Computed values

formula, space group, case, method, remark, result
AlH3Cl* → AlH2Cl* + H* on the Al-terminated Al3Ti(110) surface, -, -, harmonic transition-state theory on optB88-vdW//rev-vdW-DF2, the same calculation in rev-vdW-DF2 missed its lab check on barriers; the saddle is mainly another motion than the bond's breaking, "base-10 logarithm of the forward reaction rate constant in s⁻¹ at 200 °C 10.8; base-10 logarithm of the forward reaction rate constant in s⁻¹ at 300 °C 11.2; base-10 logarithm of the forward reaction rate constant in s⁻¹ at 400 °C 11.4; log10 of the reverse rate constant in s⁻¹ at 300 °C, per site at unit coverages 10.5"
gas-phase dissociative electron attachment e⁻ + ZnMe(nPr) → ZnMe⁻ + nPr, -, -, r²SCAN-D4//ωB97X-D3(BJ), not checked against measurements, reaction threshold energy from thermochemistry at 0 K 1.96 eV
"amorphous multicomponent oxide with In, Ga and Zn cations in a mole ratio of 1:1:2", -, "Ga atom (bonded to 4 O at 1.81 to 1.90 Å), no defects, quench #3", HSE06 on r²SCAN geometries, such values missed their lab check; a learned potential made the glass, ⁷¹Ga quadrupole coupling C_Q (eQV_zz/h) 31.5 MHz
amorphous In-Ga-Zn oxide (In:Ga:Zn = 2:1:2), -, "In atom (bonded to 5 O; 2.68 Å from the defect) at interstitial H (charge -1; as H on metal; nearest metals Zn at 1.7 Å, Zn at 1.7 Å, In at 2.7 Å, In at 3.2 Å and Zn at 3.4 Å)", LAK on r²SCAN geometries, "such values missed their lab check, which had only other elements; a learned potential made the glass; usually not the lowest form at this charge", ¹¹⁵In C_Q -189 MHz
gaseous RhF2(NH2), -, name: amidodifluororhodium, PBE0-D3(BJ)//ωB97X-D3(BJ), not checked against measurements; a ground state's spin is unsure, vertical IP 9.94 eV; adiabatic IE 9.62 eV; electron affinity at the fixed neutral geometry 2.05 eV; adiabatic electron affinity (AEA) 2.49 eV
alpha-aluminum fluoride, "R-3c, #167", substitutional Co impurity at the Al site, HSE06, -, "nearest-neighbour Co–F distance, charge state +1 1.77 angstrom; displacement of Co from the lattice site in charge state +1 0.00 angstrom; nearest-neighbour Co–F distance, charge state 0 1.88 angstrom; displacement of Co from the lattice site in charge state 0 0.00 angstrom; nearest-neighbour Co–F distance, charge state -1 1.98 angstrom; displacement of Co from the lattice site in charge state -1 0.00 angstrom"
the reaction Ir(EtCp)(cod)* → Ir(cod)* + (EtCp)* on Ir(111) precovered with 5.0 O per nm², -, "1.61 nm² cell, cod: 1,5-cyclooctadiene", harmonic transition-state theory on RPBE//rev-vdW-DF2, "any barrier to entering the layer is left out; the saddle is mainly another motion than the bond's breaking; may be too fast, as any rise to the separated fragments isn't counted", log10 of the unblocked reaction probability per gas-surface encounter at 300 °C (no blocking by the layer) -20.7
amorphous form of InGaZnO4, -, "Ga atom (neighbours O at 1.86, 1.88, 1.89, 2.09 and 2.11 Å; nearest metal Zn at 2.96 Å), no defects, quench #1", HSE06 ΔSCF on r²SCAN geometries, not checked against measurements; a learned potential made the glass, Ga 2p XPS binding energy shift vs. the mean over Ga atoms in the defect-free film -0.02 eV
extra carbon atom in an interstitial position near the SiO2/SiC(11-20) boundary (4H polytype), -, "0.8 Å into the amorphous SiO2 from interface 1, bonded to 1 C + 1 O at charge +2, bonded to 1 C + 1 O + 1 Si at charge 0", HISS, one site in one model; the same calculation in HSE06 missed its lab check, "ε(+2/0) − E_VBM, 4H-SiC 1.57 eV"
one added water molecule (whole or as two hydroxyls) in amorphous In-Ga oxide (In:Ga = 3:1), -, "at a site beside a void where it rests at charge 0 as two hydroxyls, with O bonded to Ga at 1.95 Å, In at 2.14 Å, In at 2.30 Å, and O bonded to Ga at 1.88 Å, In at 2.24 Å, Fermi level at the conduction band minimum, against water vapour", HISS, "a learned potential made the glass; not checked against measurements, and a related check on crystals missed; without dispersion; one site in one model; includes a lasting rearrangement of the glass", "defect formation energy, q = 0 -1.50 eV"
"otherwise H-covered Si(001)-2×1, with one P atom in the nearest like top site that isn't bonded to the site", -, "reaction SiH2Cl2(g) → SiH2Cl* + Cl* (dissociative adsorption) at the two atoms of one dimer (bare Si and bare Si), no H on P, 2.36 nm² cell", r²SCAN+rVV10, this method missed its lab check on barriers, forward reaction barrier from the adsorbed state 0.06 eV; TS energy vs. separated reactants -0.34 eV; ΔE‡_rev 2.06 eV; effective energy barrier (largest climb from any state to any later state on the path) 0.06 eV
neutral complex [Si(C3H3O4)(OH)3] in water, -, "tetrahedral, singlet, ligand bound by 1 carboxyl O, protonated at carboxyl O; ligand, in any protonation state: malonate", ωB97M-V/SMD//B3LYP-D4 with no outer waters, -, HOMO level -11.039 eV; E_LUMO (possibly a diffuse state) 0.612 eV; Gibbs energy of solvation in a continuum solvent -90.3 kJ/mol; magnitude of the dipole moment 4.67 D
gas-phase bond cleavage in OsOF2⁻ yielding OsF2 + O⁻, -, -, ωB97M-V//ωB97X-D3(BJ), not checked against measurements, E_diss at 0 K 6.28 eV
tetragonal HfO2 (P42/nmc) with cation sites 6.25% occupied by Sc and O sites 1.56% vacant for compensation and 1.56% vacant uncompensated, -, "0 GPa, Hf30Sc2O62 quasirandom supercell, single configuration", PBEsol, "the same calculation in r2SCAN+rVV10 missed its lab check; the tetragonal cell is distorted, and is tetragonal only on average", "⟨ε^S⟩, static relative permittivity 30.2; lowest eigenvalue of the clamped static dielectric tensor 21.5; middle eigenvalue of the static dielectric tensor at fixed strain 30.9; largest principal low-frequency dielectric constant, clamped (fixed strain) 38.2"
isolated Cr⁰–Y⁰ atom pair, -, "lowest electronic state found, unrestricted calculation", scalar-relativistic MP2, unlike r2SCAN's, net number of unpaired spins at a separation of 1.8 Å 1; net number of unpaired spins at a separation of 2.2 Å 5
"BH3 adsorbed on Si(100)-(2×1), with one OH and one H on each dimer, and every OH on the same side of the row", -, "coverage 0.85 per nm², intact", ωB97M-V//r²SCAN+rVV10, not checked against measurements, "adsorption energy per half B2H6 molecule consumed, free B2H6 as reference -0.17 eV"
"dissociative ionisation of gas-phase Si2H6 by electron impact, giving SiH3⁺, neutral SiH3 and 2 outgoing electrons", -, -, ωB97M-V//ωB97X-D3(BJ), not checked against measurements, reaction threshold energy from thermochemistry at 0 K 11.26 eV
reaction CH4* → CH3* + H* on Al/Ni-terminated NiAl(110) precovered with 8.5 CH3 per nm², -, 0.94 nm² of surface per periodic cell, r²SCAN+rVV10//rev-vdW-DF2, "the same calculation in rev-vdW-DF2 missed its lab check on clean surfaces' barriers; the barrier may be too high, as the path starts above the reactants' lowest state", activation energy from the adsorbed reactant 2.28 eV; ETS − E(separately adsorbed products) 0.80 eV; energy of the activated complex relative to the reactant in the gas phase 2.14 eV; difference in gas-referenced transition-state energy between the covered and clean surfaces (covered − clean) 0.97 eV
gaseous ZrF4(NHMe2), -, name: (dimethylamine)tetrafluorozirconium, ωB97M-V without VV10//ωB97X-D3(BJ), not checked against measurements, electronic contribution to the mean static polarizability 10.5 Å^3
cubic diamond (carbon), -, "substitutional Se, charge-neutral", r²SCAN + T-matrix, not checked against measurements, phonon-scattering resonance frequency f_res 6.9 THz
reaction Al(C2H5)* + H* → Al* + C2H6* on γ-TiAl(110), -, -, non-spin-polarized r²SCAN+rVV10//rev-vdW-DF2, the same calculation in rev-vdW-DF2 missed its lab check; these minima needn't be the lowest, forward Eb with the local minimum just ahead of the TS on the path as initial state 1.633 eV; activation energy for the back reaction from the local minimum just after the saddle point 1.153 eV
glassy SiO_x at x = 1.75 (Si40O70 structural model), -, "reaction Si-O + NH3 → Si-NH2 + H-O of one molecule with one Si-O bond, single 1.63 Å bond picked for low TS energy, attacked Si 4-fold coordinated by O, leaving O 2-fold coordinated by Si, bond angle at that O 137°", transition-state theory on r²SCAN+rVV10, not checked against measurements; the glass is a bond-switching model; may be several orders of magnitude too high; no tunnelling or back reaction, "log10 rate coefficient (s⁻¹, molecule already at the bond, 25 °C) -2.0; log10 of the reaction rate per bond in s⁻¹ at 25 °C, in equilibrium with the gas at 1 bar -2.1"
AbbA BccB stacking configuration of a parallel InSe bilayer, -, "vertical pressure Pz = 2 GPa, site labels in bottom-up order, uppercase anions", HSE06 on r²SCAN+rVV10 geometries, not checked against measurements, "VBM energy at 0.19 of the way from Γ to K, with the vacuum level above the slab set to zero -6.015 eV; projected weight of the highest-energy valence band state on layer 1 from the bottom 51 %; projected weight of the highest-energy valence band state on layer 2 from the bottom 49 %; zone-center conduction-band minimum (CBM) measured from the upper-surface vacuum level -4.282 eV; share of the CBM partial charge density in layer 1 from the bottom 47 %; share of the CBM partial charge density in layer 2 from the bottom 53 %"
silyl-transfer reaction RuOF4 + SiH4 → RuO(SiH3)F3 + HF in the gas phase, -, -, CCSD(T)//ωB97X-D3(BJ), "not checked against measurements; a species has a lower, rearranged form", ΔH of reaction at 298 K -116.6 kJ/mol